{"formula": "beta-BiI", "sg": "C2/m, No. 12", "case": "(100) in-plane biaxial strain of +0.5%", "xc": "optB88-vdW", "strain energy [meV per atom]": 0.223, "average in-plane normal stress (+ tensile, − compressive) [GPa]": 0.162}
{"formula": "GaS", "case": "free-standing 2D crystal, fixed GaSe cell", "xc": "DFT-PBEsol", "electron affinity [eV]": 4.5}